First-principles data

formula & symmetry & system & functional & remark & longitudinal speed of sound in a polycrystal [km/s] & transverse speed of sound in a polycrystal [km/s] & elastic Debye temperature [K] & experiment \\
\hline
RuCuAl & F$\bar{4}$3m & - & DFT-PBE & doubtful & 4.806 & 1.343 & 183.9 & - \\
PbSe & Fm-3m & at 4 GPa & DFT-PBE & - & 3.519 & 1.917 & 210.1 & PbSe (NaCl type, Fm-3m) at ambient pressure: longitudinal speed of sound = 3220 m/s, or 3.22 km/s, transverse speed of sound = 1760 m/s; PbSe (rock-salt, Fm-3m) at ambient pressure: Debye temperature = 141 K \\
NaCl-type SnSe & - & - & DFT-PBEsol & - & 4.000 & 2.286 & 254.3 & SnSe (Pnma): transverse speed of sound = 1250 m/s (ultrasonic pulse echo); SnSe (orthorhombic distorted rock salt, Pnma): Debye temperature = 188 K (300 K); SnSe (α, Pnma): longitudinal speed of sound = 2717 m/s \\
Lu$_{3}$PbS$_{4}$ & Pm$\bar{3}$m & - & SevenNet-0 (machine-learned potential) & - & 3.327 & 1.385 & 167.7 & - \\
Li$_{3}$As & Fm$\bar{3}$m & - & SevenNet-0 (machine-learned potential) & - & 5.101 & 2.683 & 367.8 & - \\
delta-WN & P-6m2 & - & DFT-PBE & - & 6.137 & 3.231 & 493.2 & - \\
cubic SrHfO$_{3}$ & - & pressurized to 12 GPa & SevenNet-l3i5 (machine-learned potential) & - & 6.785 & 3.744 & 523.9 & SrHfO3 (orthorhombic perovskite, Pnma) at ambient pressure: longitudinal speed of sound = 6118 m/s, or 6.118 km/s (ceramic, 298 K, 91% dense, ultrasonic pulse-echo), transverse speed of sound = 3531 m/s (ceramic, 298 K, 91% dense, ultrasonic pulse-echo), Debye temperature = 490 K (ceramic, from elastic constants, 91% dense, ultrasonic pulse-echo) \\
B2 LuHg & - & - & PET-MAD-S 1.6 (machine-learned potential) & - & 2.975 & 1.519 & 176.4 & - \\